Calculated properties

| formula | symmetry | system | functional | average volume per atom [Å³/atom] |
|---|---|---|---|---|
| CsOsF6 (cesium osmium fluoride) | R-3 | ε_[1-100] = +1.5%, uniaxial | r2SCAN+D3(BJ)-ATM | 17.6 |